Simulation summary

An O atom (bonded to 2 In and 1 Ga at 1.83 to 2.19 Å) in InGaZnO₄ in a low-density amorphous state at 5.53 g/cm³ (non-defective cell, melt-quench realization 5) was studied in LAK on r2SCAN geometries (remark: such values missed their lab check; a learned potential made the glass), where its oxygen-17 quadrupolar coupling C_Q equals 4.89 MHz.
a freestanding (011)-oriented Hf₀.₅Zr₀.₅O₂ thin film 8 cation layers thick, cut from the ferroelectric orthorhombic Pca2_1 phase (polar axis c, Hf and Zr in alternate planes, at +3% biaxial strain, with 1 × (OH⁻ added on the positive face and H⁺ added on the negative face) per 40 Å² cell) was studied in one-shot HSE06 on r2SCAN+rVV10 orbitals and geometries (remark: not checked against measurements; rough, as the bare film leaves this phase), where its adsorption energy ΔE_ads of H₂O on the bare slab, normalized per pair of surface charges added (negative if stabilizing) equals -0.697 eV.
Within rev-vdW-DF2, the reaction IrCp(CO)2(g) + 5 NH3(g) → Ir(s) + 5 HCN(g) + 2 CO(g) + 15/2 H2(g) (remark: this method missed its lab check, putting depositions too far uphill) is found to have a reaction energy (electronic) of 11.22 eV, a free energy change of the reaction at 200 °C, 1 bar of each gas of 3.89 eV, a free energy change of the reaction at 300 °C, 1 bar of each gas of 2.74 eV and a free energy change of the reaction at 400 °C, 1 bar of each gas of 1.58 eV.
dissociative electron attachment to gas-phase LaCl₂ yielding Cl⁻ and LaCl was studied in B2GP-PLYP-D3(BJ)//ωB97X-D3(BJ) (remark: not checked against measurements; a ground state's spin is unsure), where its thermodynamic energy threshold E_thr at 0 K equals 1.73 eV.
Within LAK + Landauer transport, the Σ5 (001) twist grain boundary in bcc Ta (remark: the same calculation in r2SCAN missed its lab check) is found to have a RA of 1.47 fΩ m², an average probability of electron reflection of 71.3 % and a Landauer–Büttiker conductance per unit area of 0.4852 ×10¹⁵ S/m².
the reaction TiCpCl3* + SiI3* → TiCpCl2* + SiClI3* on Si-terminated C54-TiSi2(111) was studied in rev-vdW-DF2 (remark: DFT didn't follow the whole path; further bonds break past the saddle), where its Ti-Cl bond length in the transition state (breaking bond) equals 3.37 angstrom, its TS Cl···Si distance (bond formation) equals 2.86 angstrom, its magnitude of the imaginary vibrational wavenumber at the saddle point, slab kept rigid equals 78 1/cm, its transition-state net Bader charge of the adsorbate equals -1.05 e and its zero-point energy contribution to the forward activation barrier equals -0.02 eV.
Within HSE06 hybrid DFT, the (P_{Si}–V_{N}) defect complex in β-Si₃N₄ (P6₃/m, #176) (charge -1, spin 1/2, on the N site with 3 Si at a mean 1.74 Å, about C1 symmetry, nucleus: Si with 4 N at 1.71 to 1.74 Å, 3.03 Å from the atom with the most spin) (remark: this charge is never the stable one; the isotropic part lacks core polarization) is found to have a smallest-magnitude principal value of the ²⁹Si hyperfine tensor of -27.5 MHz, an intermediate-magnitude principal value of the ²⁹Si hyperfine tensor of -27.6 MHz and a largest-magnitude principal component of A(²⁹Si) of -33.2 MHz.
Within r2SCAN+rVV10, the reaction Al(OCH3)2* + F* + Si(CH3)3(OCH3)(g) → Al(OCH3)3* + SiF(CH3)3(g) at a top Al atom (originally bonded to 4 F and 2 O) on amorphous AlOF (in a rebuilt form of the surface, 1.39 nm² cell) (remark: not checked against measurements; one site of one small amorphous model) is found to have a ligand uptake energy (negative = exothermic) of -0.20 eV.
Within GGA-PBEsol, rutile TiO2 with 2 Al for Ti and 1 O vacancy in 16 formula units (lowest arrangement found, (101) film at -1% biaxial strain, space group P1) (remark: not checked against measurements; the rutile cell can't hold a distortion that may lower it; for one orientation of the dopants) is found to have a strain energy with respect to the stress-free structure of 6.3 meV per formula unit and a mean in-plane stress (positive for tension) of -3.3 GPa.
gaseous Ir(acac)(C4H6) (name: (acetylacetonato)(butadiene)iridium) was studied in binary-encounter-Bethe (BEB) theory on Hartree-Fock orbitals with an ωB97M-V threshold (remark: not checked against measurements; Hartree-Fock's electronic state may differ from DFT's), where its total ionization cross section at an incident electron energy of 8 eV equals 0.187 Å², its total ionization cross section at an incident electron energy of 10 eV equals 0.859 Å², its total ionization cross section at an incident electron energy of 12 eV equals 2.35 Å², its total ionization cross section at an incident electron energy of 15 eV equals 4.97 Å², its total ionization cross section at an incident electron energy of 20 eV equals 10.8 Å² and its total ionization cross section at an incident electron energy of 30 eV equals 19.9 Å².
Within r2SCAN+rVV10 + transition-state theory with a kT/h prefactor, a regular Al-O bond near the interface of Al2O3 on As-terminated In0.5Ga0.5As(001) (1.0 Å into the amorphous Al2O3 from interface 1, the upper As-terminated (001) face of In0.5Ga0.5As against Al2O3, total charge 0, reaction: Al-O + HF → Al-F + H-O) (remark: one path at one site in one model; the bonds that change differ from those named; not checked against measurements) is found to have a log₁₀ of the forward reaction rate (s⁻¹) including zero-point energy at 125 °C of 0.0, a log₁₀ of the forward reaction rate (s⁻¹) including zero-point energy at 400 °C of 5.5, a log10(k_reverse [s⁻¹]) at 125 °C, incl. ZPE of 3.8 and a log10(k_reverse [s⁻¹]) at 400 °C, incl. ZPE of 7.7.
Y-doped wurtzite GaN with Y on 25% of cation sites (cell and ions relaxed to zero stress, one Ga₃₆Y₁₂N₄₈ SQS cell, single ferroelectric domain) was studied in r2SCAN+rVV10 (remark: not checked against measurements), where its piezoelectric tensor element e33 equals 1.66 C m⁻², its piezoelectric tensor element e31 equals -0.66 C m⁻², its piezoelectric tensor element e15 equals -0.37 C m⁻² and its e31,f piezoelectric coefficient of a substrate-clamped film equals -1.43 C m⁻².
Within r2SCAN meta-GGA, Al-doped, O-deficient tetragonal Hf₀.₅Zr₀.₅O₂ (P42/nmc) with Al on 6.25% of cation sites and compensating vacancies on 1.56% of O sites (in-plane lattice fixed to the polar phase's (111) plane at +3% biaxial strain, most stable orientation of this phase, one Hf₁₅Zr₁₅Al₂O₆₃ special quasirandom structure) (remark: the same calculation in r2SCAN+rVV10 missed its lab check; the tetragonal cell is distorted, and is tetragonal only on average) is found to have an average clamped static dielectric constant of 36.9, a static relative permittivity perpendicular to the film plane, strain held fixed, 4-fold axis inclined about 55° to the normal of 29.9, a smallest principal component of the clamped static dielectric tensor of 18.9, an intermediate principal static κ at fixed strain of 35.6 and a largest principal static ε_r at constant strain of 56.1.
the gas-phase reaction SnH3(iPr) → SnH3 + iPr was studied in r2SCAN-D4//PBE0-D3(BJ), where its enthalpy of bond dissociation at 298 K equals 223.9 kJ mol⁻¹.
Within DFT-LDA, polar orthorhombic (Pca21) ZrO2 with Sc on 6.25% of the cation sites and compensating vacancies on 1.56% of the O sites ((001) film at 0% biaxial strain, one quasi-random Zr30Sc2O63 cell, lowest unconstrained path found for polarization reversal in 32 formula units) (remark: not checked against measurements; the path passes a structure below both polar states) is found to have a switching barrier E_b of 30.3 meV per formula unit.
A C_{Sr} center in cubic SrTiO₃ was studied in r2SCAN with HSE06 band edges (remark: a further charge may be stable), where its highest thermodynamically stable charge state equals 2 e and its lowest value of q among the stable charge states equals 0.00 e.
Within RPBE ΔSCF on r2SCAN+rVV10 geometries, a C atom (in C6H18N3Si; bonded to 3 H and N; one of 6 alike) of reacted SiH(NMe2)3 (split into C6H18N3Si (on O) and H (on Ru)) on Ru(0001)-p(2×2)-O (θ = 1/4, hcp sites) (surface coverage 0.99 nm⁻²) (remark: its lab check passed, but had no case like this; other products may be lower; the hole is probably overscreened in this small cell) is found to have a C 1s core-electron binding energy (CEBE) from E_F on a scale anchored to one measured line of 286.22 eV.
Within RPBE//rev-vdW-DF2, Co(CH₂CHCH₂)(CO)₂(ads) → Co(CH₂CHCH₂)(CO)(ads) + CO(ads) on mixed-terminated (Al/Co) CoAl(110) (remark: an earlier saddle may be higher) is found to have an activation energy from the adsorbed reactant of 0.24 eV.
layered hexagonal (held flat) GaN with Mg on 25% of the cation sites and Ti on 25% of the cation sites (stress-free, one quasi-random Ga24Mg12Ti12N48 cell) was studied in HSE06 on r2SCAN+rVV10 geometries (remark: not checked against measurements), where its energy difference from the wurtzite phase, E − E_wurtzite equals 158.1 meV per formula unit.
Within r2SCAN+rVV10//rev-vdW-DF2, a HfSi(1 0 0) slab (Pnma, #62) (outer planes as cut: Si/Hf/Hf/Si at depths of 0.0/0.9/1.9/2.8 Å, axes: 6.9 × 3.8 × 5.2 Å) (remark: not checked against measurements) is found to have a surface energy per unit area of 2.90 J m-2.
Within a collision-limit estimate on r2SCAN-D4//PBE0-D3(BJ), the gas-phase reaction GaMe2(SiCl3) → GaMe2 + SiCl3 (remark: not checked against measurements) is found to have a log10 of the upper-bound first-order rate constant (s⁻¹) in the high-pressure limit at 200 °C of -12.8, a log10 of the upper-bound first-order rate constant (s⁻¹) in the high-pressure limit at 300 °C of -7.4 and a log10 of the upper-bound first-order rate constant (s⁻¹) in the high-pressure limit at 400 °C of -3.5.
Within LAK, NiB (Cmcm) (remark: not checked against measurements) is found to have an A_FS (sum of spin-up and spin-down) of 27.9 Å⁻², a ⟨v_F⟩ of 5.81 ×10⁵ m/s and a g(E_F), electronic density of states per atom at the Fermi level of 0.253 states/(eV atom).
Within optB88-vdW//rev-vdW-DF2, CO₂(ads) → CO(ads) + O(ads) on Si-terminated tetragonal MoSi₂(112) (remark: the same calculation in rev-vdW-DF2 missed its lab check) is found to have an activation energy from the adsorbed reactant of 0.59 eV and an apparent activation barrier, referenced to the gas-phase reactant of -0.24 eV.
Within PBE0-D3(BJ)//ωB97X-D3(BJ), the Fe⁻ + O₂CH channel in DEA to Fe(O₂CH) in the gas phase (remark: not checked against measurements; a ground state's spin is unsure) is found to have a thermodynamic energy threshold E_thr at 0 K of 3.52 eV.
Within r2SCAN+rVV10, tricarbonyl(trimethylenemethane)ruthenium adsorbed on AlN(0001) with 3/4 ML NH₂ and 1/4 ML NH₃ on the top-layer Al atoms (simulation cell cross-section 1.00 nm²) (remark: the polar slab has an unscreened field) is found to have a shortest distance from the molecule's O to the surface's H of 2.48 angstrom and a sum of the Bader net atomic charges over the adsorbed molecule of -0.02 e.
Within scalar-relativistic LDA, an isolated system of one neutral cadmium atom and one neutral gold atom (lowest state found, E(AB) − E(A) − E(B)) (remark: not checked against measurements) is found to have a pair interaction energy at an interatomic distance of 1.5 Å of 34.54 eV, a pair interaction energy at an interatomic distance of 1.6 Å of 21.56 eV, a pair interaction energy at an interatomic distance of 1.8 Å of 7.486 eV, a pair interaction energy at an interatomic distance of 2 Å of 1.591 eV, a pair interaction energy at an interatomic distance of 2.2 Å of -0.698 eV and a pair interaction energy at an interatomic distance of 2.4 Å of -1.419 eV.
the gas-phase reaction Hf(OMe)3(OtBu) → Hf(OH)(OMe)3 + Me2C=CH2 was studied in ωB97M(2)//PBE0-D3(BJ) (remark: not checked against measurements), where its ΔH‡_298K for a single step equals 254.9 kJ mol⁻¹.
The band of the O-H stretch of hydrogen-bonded OH bonded to two Hf (the 3rd highest in wavenumber of 3 such; one mode per cell) at the reacting site after the step (O)2HfCl2* + H2O → (O)2HfCl(OH)* + HCl (earlier: HfCl4 binds at O-H and loses Cl as HCl, then the grafted group loses Cl as HCl to another O-H) on hydroxylated m-HfO₂(1̄11) with 2.3 terminal and 2.3 bridging OH groups per nm² (supercell cross-section 1.3 nm²) was studied in GGA-PBEsol (remark: such values missed their lab check in r2SCAN+rVV10; the product may have lower forms), where its ω_harm equals 2645 1/cm.
Within HSE06 on r2SCAN geometries, an In atom (bonded to 6 O; 2.61 Å from the defect) at interstitial H (charge +1; as a hydroxyl; nearest metals Ga at 2.3 Å, Ga at 2.5 Å, Ga at 2.5 Å, In at 2.6 Å and Zn at 3.0 Å) in amorphous multicomponent oxide with In, Ga and Zn cations in a mole ratio of 2:2:1 (remark: such values missed their lab check, which had only other elements; a learned potential made the glass) is found to have a quadrupole coupling constant C_Q of ¹¹⁵In of 145 MHz.
Within transition-state theory on HSE06-D3(BJ)//r2SCAN+rVV10, the etch step (*O)3Si(SH) + HF(g) → (*O)3SiF + H2S(g) (HF replacing SH) on α-cristobalite SiO₂(101) slab terminated by 4.9 single Si–OH groups per nm² of surface (supercell cross-section 1.63 nm²) (remark: r2SCAN+rVV10 missed its lab check on barriers) is found to have a log10(r/s⁻¹) for barrier crossing per vacant site from the gas at 1 Torr and 25 °C of -14.6, a log10(r/s⁻¹) for barrier crossing per vacant site from the gas at 1 Torr and 250 °C of -7.1, a log10(r/s⁻¹) for barrier crossing per vacant site from the gas at 1 Torr and 600 °C of -3.1, a log₁₀ of the surface reaction rate constant k (s⁻¹) from the adsorbed state at 25 °C of -12.7, a log₁₀ of the surface reaction rate constant k (s⁻¹) from the adsorbed state at 250 °C of -1.9 and a log₁₀ of the surface reaction rate constant k (s⁻¹) from the adsorbed state at 600 °C of 3.8.
Within HSE06 hybrid DFT, a Pᵢ center in tetragonal ZrO₂ (remark: this charge state isn't settled) is found to have a r_min(P–O), charge state q = +5 of 1.54 angstrom, a r_min(P–O), charge state q = +3 of 1.56 angstrom, a r_min(P–O), charge state q = -1 of 1.73 angstrom and a r_min(P–Zr), charge state q = -3 of 2.44 angstrom.
Within r2SCAN-D4//PBE0-D3(BJ), the gas-phase reaction InEt3 → InHEt2 + C2H4 (remark: not checked against measurements) is found to have a reaction enthalpy ΔH_r at T = 298 K of 102.1 kJ mol⁻¹.